Calculated properties

We ran HSE on CaPaF6 (space group Fm-3m) and found that its computed E_gap is 3.5 eV.
When Sc3Co2Si2 (space group Pbcm) is calculated with r²SCAN, the Drude plasma frequency is 1.83 eV, the v_F,rms is 1.76 ×10⁵ m/s, the figure of merit ρ_0λ is 29.2 ×10⁻¹⁶ Ω m², the smallest principal plasma frequency is 1.28 eV, the largest principal plasma frequency is 2.43 eV and the resistivity–mean free path product along the best axis is 19.6 ×10⁻¹⁶ Ω m².
When Ba4Ga3Sn (space group Pmm2) is calculated with r²SCAN, the ⟨V_Bader⟩(Ba) is 33.9 Å³, the ⟨V_Bader⟩(Ga) is 37.8 Å³ and the ⟨V_Bader⟩(Sn) is 45.3 Å³.
We ran r²SCAN+rVV10 on β-copper(I) tetraiodomercurate(II) (space group I-42m) and found that its electron effective mass m* is 0.27 m_0.